Simulation summary

formula  space group  system  theory  result
A15 tungsten  -  -1.5% uniaxial deformation along [110]  r2SCAN  strain energy 3.941 meV/atom; σ_uniaxial (tensile > 0) -5.133 GPa
Co3U2Si  P63/mmc, No. 194  +1.2% (0001) biaxial strain  BEEF-vdW  near-Fermi-level density of states (DOS, window half-width ≈ 0.4 eV) 1.481 states/eV per atom; spin polarization around the Fermi energy 23.13 %; largest on-site spin moment 0.903 Bohr magnetons
MnCo3Al2Ga2  P4/mmm  P4/mmm order with 25% unlike pairs  PBEsol+DMFT  maximum dynamically screened moment of a d shell in the paramagnetic state 2.300 Bohr magnetons; maximum instantaneous local moment of a d shell 2.819 Bohr magnetons
Ga5InP2Sb4  P3m1, No. 156  +0.75% (0001) biaxial strain  PBEsol  volume 26.9 Å3/atom